Computed values

| Crystal | Case | Method | Remark | Percentage of sites whose stable charge state is +2 [%] | Percentage of sites whose stable charge state is 0 [%] |
|---|---|---|---|---|---|
| oxygen vacancy in amorphous In–Si–Zn–O (In:Si:Zn = 3:1:2) | electron chemical potential at the CBM, 23 sampled sites that can bind excess electrons | HSE06 | a learned potential made the glass; not checked against measurements | 57 | 43 |